{"formula": "I41/amd TiO2(112) on I4/mmm Sr2TiO4(001)", "xc": "r²SCAN+rVV10", "interface separation energy [J/m^2]": 0.845, "d_min (film–substrate) [Å]": 2.43, "interface dipole [eV]": 1.81}
{"formula": "Er on Ga2AsSb(110)", "xc": "r²SCAN", "interfacial energy [J/m^2]": -3.76}
{"formula": "Fm-3m BaO(100) on Pm-3m Ca3PN(110)", "xc": "r²SCAN+rVV10 with HSE06 band edges", "VBO (BaO − Ca3PN) [eV]": -2.55, "CBO (BaO − Ca3PN) [eV]": -0.939}
{"formula": "ErOsIr", "sg": "Imma", "xc": "r²SCAN", "remark": "4f moments left out", "net magnetization [Bohr magnetons per atom]": 0.00}
{"formula": "PbTixGe1−xO3 (x = 0.25)/NaSbO3 heterojunction, coherently strained to (001)-oriented LSAT", "xc": "a dielectric-dependent hybrid+SOC", "remark": "this method failed a lab check: barrier for electrons", "CBO (NaSbO3 − PbTi0.25Ge0.75O3) [eV]": -0.950}
{"formula": "Ti4Ni2O", "sg": "R3m, No. 160", "expt.": "Ti4Ni2O (phase not stated): Young's modulus = 261.9 GPa (reaction phase in brazed joint, nanoindentation)", "xc": "r²SCAN", "shear modulus μ [GPa]": 82, "elastic modulus (E) [GPa]": 213}
{"formula": "MoB2 (01-12) deposited on InN (0001)A, lattice match 2", "xc": "r²SCAN+rVV10", "remark": "this method failed a lab check: work of separation", "interface separation energy [J/m^2]": 3.10}
{"formula": "Cmcm CaPtO3(011) on Pa-3 MgSe2(100)", "xc": "r²SCAN+rVV10", "interface separation energy [J/m^2]": 1.25, "d_min (film–substrate) [Å]": 1.92, "interface dipole [eV]": 0.269}
{"formula": "Fm-3m Ir(110) on Fm-3m MgO(100), fit 2", "xc": "r²SCAN+rVV10", "d_min (film–substrate) [Å]": 2.40, "interface dipole [eV]": 2.10}
{"formula": "PbS (111) on a La2O2S (0001) substrate", "xc": "r²SCAN+rVV10 with HSE06 band edges", "VBO (PbS − La2O2S) [eV]": 1.71, "CBO (PbS − La2O2S) [eV]": -1.93}
{"formula": "HoRh (110) deposited on AlN (11-20), lattice match 2", "xc": "r²SCAN+rVV10", "remark": "this method failed a lab check: work of separation", "interface separation energy [J/m^2]": 2.00}
{"formula": "CdF2 (110) contacted by V3B4 (001)", "xc": "r²SCAN+rVV10 with HSE06 band edges", "remark": "this method failed a lab check: a barrier's change between two metals on one substrate", "φ_Bn [eV]": 0.185, "φ_Bp [eV]": 5.04}
{"formula": "P-3m1 PdTe2(0001) on P63/mmc MoTe2(0001)", "xc": "r²SCAN+rVV10", "remark": "this method failed a lab check: work of separation", "interface separation energy [J/m^2]": 0.322}
{"formula": "P63/mmc Ti(10-11) on Pnma PtGe(001)", "xc": "r²SCAN+rVV10", "interface separation energy [J/m^2]": 3.86, "d_min (film–substrate) [Å]": 2.50, "ΔΦ (Ti relative to PtGe) [eV]": -0.870}
{"formula": "SrO2 (001) on a BaO2 (001) substrate", "xc": "r²SCAN+rVV10 with HSE06 band edges", "VBO (SrO2 − BaO2) [eV]": -0.292, "CBO (SrO2 − BaO2) [eV]": 0.556}
{"formula": "SrTiO3 (110) deposited on CuGaS2 (101)", "xc": "r²SCAN+rVV10", "interface separation energy [J/m^2]": 0.562, "d_min (film–substrate) [Å]": 1.86, "interface dipole [eV]": -0.793}
{"formula": "PdTe (10-10) deposited on La2SiO5 (010)", "xc": "r²SCAN+rVV10", "d_min (film–substrate) [Å]": 2.10, "interface dipole [eV]": 0.688}
{"formula": "TaN on ZnS(001)", "xc": "r²SCAN with HSE06 band edges", "remark": "this method failed a lab check: a barrier's change between two contacts on one III–V crystal; this method failed a lab check: a barrier's change between two nitrides or other such compounds on Si or Ge", "φ_Bn [eV]": 1.46, "φ_Bp [eV]": 1.90}
{"formula": "TeO3 (01-12) deposited on InTaO4 (010)", "xc": "r²SCAN+rVV10", "interface separation energy [J/m^2]": 1.78, "d_min (film–substrate) [Å]": 1.95, "interface dipole [eV]": 2.22}
{"formula": "HfO2", "sg": "P42/nmc", "expt.": "HfO2 (phase not stated): band gap = 6.0 eV", "xc": "DD-r²SCANH with spin-orbit coupling", "calculated VBM–CBM gap [eV]": 7.15}
{"formula": "NaCuTa2O6", "sg": "P42/nmc, No. 137", "xc": "r²SCAN", "epitaxial strain on silicon (001) at the optimal symmetry-conserving lattice match [%]": 1.0, "MCIA on the silicon (001) substrate for mismatch up to 2% [Å²]": 59, "lattice mismatch strain with Si(001) for the best simple match that retains symmetry [%]": 1.0, "epitaxial strain on Si(001) (best simple match) [%]": 1.0}
{"formula": "amorphous SiO2/HfO2 with an oxide layer of 75% Ba and 25% Ac", "xc": "r²SCAN", "remark": "a learned potential made the glass", "shift in threshold voltage [V]": -1.21, "increase in stack thickness [Å]": 3.16, "E_form per cation w.r.t. crystalline oxide [eV]": -1.26}
{"formula": "GaAs/AlP heterojunction, coherently strained to (110)-oriented Al0.5Ga0.5P", "xc": "HSE06+SOC", "CBO (AlP − GaAs) [eV]": -0.334, "VBO (GaAs − AlP) [eV]": 1.39, "calculated E_g(GaAs) [eV]": 1.17, "calculated E_g(AlP) [eV]": 2.22}
{"formula": "HfRu (110) deposited on CdF2 (111), lattice match 2", "xc": "r²SCAN+rVV10", "d_min (film–substrate) [Å]": 2.10, "interface dipole [eV]": 0.0464}
{"formula": "Zr4Ta5Os2Al", "sg": "Amm2, No. 38", "xc": "r²SCAN", "shear modulus μ [GPa]": 75, "elastic modulus (E) [GPa]": 198}
{"formula": "a-Si0.6Y0.4O1.54N0.17 on a 4H-SiC substrate", "xc": "dielectric-dependent PBE0", "remark": "a learned potential made the glass", "calculated E_g of the dielectric [eV]": 6.84}
{"formula": "Li2Te (111) contacted by RuO2 (100), lattice match 3", "xc": "r²SCAN+rVV10 with HSE06 band edges", "remark": "this method failed a lab check: a barrier's change between two metals on one substrate", "φ_Bn [eV]": 2.75, "φ_Bp [eV]": 0.168}
{"formula": "HfTa5C4", "sg": "C2/m, No. 12", "xc": "r²SCAN", "crystal density [g/cc]": 14.31, "E_compound − E_competing phases [meV per atom]": 107, "E_coh per atom [eV atom⁻¹]": 8.34, "DOS at E_F [per eV per atom]": 0.27}
{"formula": "AlP/Al0.3125Ga0.6875As0.625P0.25Sb0.125 heterojunction, coherently strained to (001)-oriented GaAs", "xc": "HSE06+SOC", "VBO (AlP − Al0.3125Ga0.6875As0.625P0.25Sb0.125) [eV]": -0.857, "calculated E_g(AlP) [eV]": 1.89, "calculated E_g(Al0.3125Ga0.6875As0.625P0.25Sb0.125) [eV]": 1.71}
{"formula": "monolayer antimonene on Co(10-10)", "xc": "r²SCAN+rVV10", "remark": "the sheet didn't stay whole", "unrelaxed work of adhesion [J/m^2]": 3.11, "vertical distance between the monolayer and the surface [Å]": 1.82, "work function Φ of the contact [eV]": 4.81, "vacuum level change (sheet-covered minus bare surface) [eV]": -0.434}
{"formula": "Ti3Ta5C4", "sg": "R3m, No. 160", "xc": "r²SCAN", "remark": "the magnetic order is undecided", "maximum atomic magnetic moment μ_max [μB]": 0.12, "μ_0M_s [T]": 0.00, "Fermi-level spin polarization magnitude [%]": 0.00, "energy by which FM order is favored over the best competing order [meV per magnetic atom]": -1}
{"formula": "Er2RuIr", "sg": "P4/mmm", "xc": "r²SCAN", "remark": "4f moments left out", "net magnetization [Bohr magnetons per atom]": 0.00}